Simulation summary

amorphous phase of In-Ga-Zn-O with 2:1:3 cation stoichiometry, O atom (bonded to 3 In and 1 Zn; 3.15 Å from the defect) at an O vacancy holding two H (charge +2; as one H on metal and a hydroxyl; the missing O was bonded to 3 In and 1 Zn; nearest metals In at 2.0 Å, Zn at 2.3 Å, In at 2.4 Å, In at 2.8 Å and Zn at 2.8 Å) / r2SCAN meta-GGA (remark: not checked against measurements; a learned potential made the glass; without the cell's charged background, about 0.2 eV higher per unit of positive charge; with the core hole its sign may differ) / ΔE_B(O 1s, initial state) with respect to the pristine-film O average: 0.28 eV / initial-state oxygen 1s core-electron binding energy minus that of the same atom without the defect: -0.01 eV
non-crystalline In-Zn oxide of metal composition In:Zn = 5:1, O atom (bonded to 3 In; to 4 In without the defect; 3.02 Å from the defect) at an O vacancy (charge 0; the missing O was bonded to 3 In; nearest metals In at 1.5 Å, In at 1.9 Å, In at 2.7 Å, In at 2.8 Å and Zn at 2.9 Å) / r2SCAN meta-GGA (remark: not checked against measurements; a learned potential made the glass; with the core hole its sign may differ) / ΔE_B(O 1s, initial state) with respect to the pristine-film O average: 0.22 eV / initial-state oxygen 1s core-electron binding energy minus that of the same atom without the defect: -0.07 eV
non-crystalline Ga2O3, O atom (bonded to 3 Ga; 2.88 Å from the defect) at an O vacancy holding two H (charge +2; as one H on metal and a hydroxyl; the missing O was bonded to 3 Ga; nearest metals Ga at 1.7 Å, Ga at 2.1 Å, Ga at 2.9 Å, Ga at 3.3 Å and Ga at 3.4 Å) / r2SCAN meta-GGA (remark: not checked against measurements; a learned potential made the glass; without the cell's charged background, about 0.2 eV higher per unit of positive charge; with the core hole its sign may differ) / ΔE_B(O 1s, initial state) with respect to the pristine-film O average: 0.45 eV / initial-state oxygen 1s core-electron binding energy minus that of the same atom without the defect: 0.09 eV
amorphous phase of In-Ga-Zn-O with 2:3:1 cation stoichiometry, O atom (bonded to 4 In; to 3 In without the defect; 3.58 Å from the defect) at interstitial H (charge +1; as a hydroxyl; nearest metals Zn at 2.5 Å, In at 2.7 Å, Zn at 2.7 Å, In at 2.8 Å and Ga at 3.1 Å) / r2SCAN meta-GGA (remark: not checked against measurements; a learned potential made the glass; includes a lasting rearrangement of the glass; without the cell's charged background, about 0.2 eV higher per unit of positive charge; with the core hole its sign may differ) / ΔE_B(O 1s, initial state) with respect to the pristine-film O average: -0.20 eV / initial-state oxygen 1s core-electron binding energy minus that of the same atom without the defect: 0.24 eV
non-crystalline In-Ga oxide of metal composition In:Ga = 1:2, O atom (bonded to 1 In and 3 Ga; to 1 In and 2 Ga without the defect; 3.81 Å from the defect) at an O vacancy (charge +2; the missing O was bonded to 3 In and 1 Ga; nearest metals Ga at 2.3 Å, In at 2.3 Å, In at 2.4 Å, In at 2.7 Å and Ga at 2.9 Å) / r2SCAN meta-GGA (remark: not checked against measurements; a learned potential made the glass; without the cell's charged background, about 0.2 eV higher per unit of positive charge; with the core hole its sign may differ) / ΔE_B(O 1s, initial state) with respect to the pristine-film O average: 0.21 eV / initial-state oxygen 1s core-electron binding energy minus that of the same atom without the defect: -0.22 eV
amorphous phase of In-Ga-Zn-O with 5:1:6 cation stoichiometry, O atom (bonded to 2 In and 1 Zn; 2.92 Å from the defect) at interstitial H (charge +1; as a hydroxyl; nearest metals Ga at 2.4 Å, In at 2.6 Å, Zn at 2.9 Å, In at 3.1 Å and In at 3.2 Å) / r2SCAN meta-GGA (remark: not checked against measurements; a learned potential made the glass; without the cell's charged background, about 0.2 eV higher per unit of positive charge; with the core hole its sign may differ) / ΔE_B(O 1s, initial state) with respect to the pristine-film O average: 0.28 eV / initial-state oxygen 1s core-electron binding energy minus that of the same atom without the defect: -0.14 eV
non-crystalline Ga-Zn oxide of metal composition Ga:Zn = 2:1, O atom (bonded to 1 Ga and 2 Zn; 3.27 Å from the defect) at an O vacancy (charge 0; the missing O was bonded to 3 Ga; nearest metals Ga at 1.5 Å, Ga at 1.9 Å, Ga at 2.2 Å, Ga at 3.1 Å and Zn at 3.4 Å) / r2SCAN meta-GGA (remark: not checked against measurements; a learned potential made the glass; includes a lasting rearrangement of the glass; with the core hole its sign may differ) / ΔE_B(O 1s, initial state) with respect to the pristine-film O average: -0.16 eV / initial-state oxygen 1s core-electron binding energy minus that of the same atom without the defect: 0.23 eV
amorphous In-Ga oxide (In:Ga = 2:1), O atom (bonded to 3 In and 1 Ga; to 2 In and 1 Ga without the defect; 3.39 Å from the defect) at interstitial H (charge -1; as a hydroxyl; nearest metals Ga at 2.4 Å, In at 2.5 Å, In at 2.7 Å, In at 2.9 Å and In at 3.0 Å) / r2SCAN meta-GGA (remark: not checked against measurements; a learned potential made the glass; the structure isn't a minimum in HSE06; it may ionize in a larger cell; metals trap two of the electrons, and in HSE06 such forms are almost never as stable as charge +1; without the cell's charged background, about 0.2 eV higher per unit of positive charge; with the core hole its sign may differ) / ΔE_B(O 1s, initial state) with respect to the pristine-film O average: 0.14 eV / initial-state oxygen 1s core-electron binding energy minus that of the same atom without the defect: 0.29 eV